First-principles data

Sc2S3, Bi on the S site (3-fold site) in a sheet, on 1 of 21 sublattice sites by r²SCAN → ΔE_sub 4.0 eV